Calculated properties

## AlIn2PSb2 in C2/m, #12
PBE results
average distance from the Al site to its 2 nearest neighbors: 2.496 Å